DFT results

We ran r²SCAN + dilute-defect thermodynamics on Al6Re (space group Cmcm) (0.2 at.% excess Re) (remark: this method missed its lab check on diffusion in compounds) and found that its effective activation energy for Al vacancy-mediated diffusion along the a axis at 300 °C (formation + migration) is 1.78 eV and its effective diffusion activation energy E_a at 300 °C, Al self-interstitial mechanism, a direction, sum of formation and migration energies is 2.22 eV. When Al3Hf (space group I4/mmm) (off-stoichiometric, +0.2 at.% Hf, Strukturbericht D0_22) is calculated with PBEsol + dilute-defect thermodynamics (remark: the same calculation in r2SCAN missed its lab check on diffusion in compounds), the effective diffusion activation energy, Al vacancy mechanism, c direction, 300 °C, including vacancy formation and migration is 3.13 eV, the Q_eff ∥ c (300 °C, Al antisite-vacancy pair, formation + migration) is 9.95 eV, the Q_eff ∥ c (300 °C, Hf antisite-vacancy pair, formation + migration) is 3.32 eV and the Q_eff (Al interstitial, ∥ c, 300 °C), formation plus migration is 2.73 eV.